First-principles data

rhombohedral PuAc3Rb4Te8 (No. 166) by r²SCAN+rVV10 => average Bader volume of Rb 30.5 Å³, average Bader volume of Ac 27.7 Å³, average Bader volume of Pu 24.4 Å³, average Bader volume of Te 55.1 Å³
La2NiRh2Si3 (Amm2) by DFT (r2SCAN) => average Bader volume of La 20.8 Å³, average Bader volume of Ni 17.7 Å³, average Bader volume of Rh 19.1 Å³, average Bader volume of Si 16.8 Å³
Cs2InTiCl6 (Immm) by r²SCAN+U+rVV10 => average Bader volume of Cs 40.2 Å³, average Bader volume of In 25.9 Å³, average Bader volume of Ti 9.5 Å³, average Bader volume of Cl 32.7 Å³
rhombohedral IrLa2Ca (No. 166) by DFT (r2SCAN) => average Bader volume of Ca 51.3 Å³, average Bader volume of La 33.7 Å³, average Bader volume of Ir 33.7 Å³
cubic Cr4InAgSe8 (No. 216) by DFT (r2SCAN) => average Bader volume of Ag 23.1 Å³, average Bader volume of In 21.2 Å³, average Bader volume of Cr 11.0 Å³, average Bader volume of Se 28.1 Å³
hexagonal ZrMg14Ca (No. 187) by DFT (r2SCAN) => average Bader volume of Ca 16.1 Å³, average Bader volume of Mg 19.8 Å³, average Bader volume of Zr 83.4 Å³
La2NiNpS5 (Cmc21) by DFT (r2SCAN) => average Bader volume of La 20.7 Å³, average Bader volume of Ni 12.8 Å³, average Bader volume of Np 20.1 Å³, average Bader volume of S 25.4 Å³
tetragonal Ag2BaGeS4 (No. 121) by DFT (r2SCAN) => average Bader volume of Ag 22.1 Å³, average Bader volume of Ba 26.4 Å³, average Bader volume of Ge 12.5 Å³, average Bader volume of S 26.6 Å³